Computed values

low-density non-crystalline InGaZnO4 (mass density 5.24 g/cm³), O atom (bonded to 1 In, 1 Ga and 2 Zn; 2.87 Å from the defect) at an O vacancy (charge +2; the missing O was bonded to 2 In and 2 Zn; nearest metals In at 2.4 Å, Zn at 2.4 Å, Zn at 2.5 Å, In at 2.7 Å and Ga at 3.4 Å) / LAK on r2SCAN geometries (remark: such values missed their lab check; a learned potential made the glass) / nuclear quadrupole coupling constant C_Q of ¹⁷O: 2.84 MHz